Calculated properties

Q: What does DFT (r2SCAN) give for Al2GaIn3As6 (Pm)?
A: The hole mass (harmonic mean over directions) is 0.136 m_e and the energy of mixing from In2AlAs3 and Ga2AlAs3 in the Pm structure is 13.91 meV/atom.

Q: What does DFT (r2SCAN) give for Hf4Ni7Ge6 (Im-3m)?
A: The density of states within about 0.4 eV of the Fermi level is 0.723 states/eV per atom.

Task: estimate the DFT (PBEsol) result for a V(Sc)^{×} center (site 3 of 3) in AlSc3YN5 (Cm) (50-atom cell).
Answer: calculated widest gap near the Fermi level 0.514 eV and calculated gap between filled and empty levels 0.000 eV

Q: What does rev-vdW-DF2 give for a sheet of Ge2Sb2Se5 (P-3m1) (2 layers)?
A: The electron affinity is 4.91 eV.

Q: What does rev-vdW-DF2 give for a freestanding sheet of ordered GeS0.5Se0.5 (P2_1/m) (2 layers)?
A: The cleavage energy is 0.48 J/m².

Q: What does DFT (PBEsol) give for the (110) surface of L10 NiCu (P4/mmm) (10.5 Å film)?
A: The mean distance to the nearest neighbour is 2.444 Å, the distance between the film's outermost nuclei is 8.761 Å and the shortest distance between two atoms is 2.407 Å.

Q: What does DFT (r2SCAN) give for an As(Si) center in NiMoSi (F-43m) (1 in 8)?
A: The density of states within about 0.4 eV of the Fermi level is 0.620 states/eV per atom, the spin polarisation near the Fermi level is 33.21 %, the net spin moment of the cell is 15.02 μB and the largest spin moment on one atom is 1.472 μB.

Q: What does PET-OMat-S+D3(BJ) (machine-learned potential) give for a Li(i)^{×} center in Sb2Te3 (R-3m) (35-atom cell, Sb-rich)?
A: The formation energy is -1.09 eV.

Experiment gives In2Ge2O7 (C2/m) a band gap of 4.43 eV.
Q: What does TPSS give for monoclinic In2Ge2O7?
A: The calculated band gap is 2.50 eV.

Q: What does DFT (r2SCAN) give for a Bi(Cd) center in ordered Cd0.5Hg0.5Te (P-4m2) (1 in 8)?
A: The lattice constant a is 4.685 Å, the lattice constant c is 6.633 Å, the mean distance from the doped site to its 4 nearest neighbours is 3.048 Å and the change in volume per atom is 2.721 %.

Measurements on In2O3 (Ia-3) find an electron affinity of 4.45 eV.
Q: What does HSE06@PBE give for the (0001) surface of corundum-type In2O3 (R-3c) (7.3 Å film)?
A: The electron affinity is 4.90 eV.

Task: estimate the DFT (PBEsol) result for a Bi(Te) center in ordered SnS1.5Te0.5 (R-3m) (1 in 4).
Answer: substitution energy 0.94 eV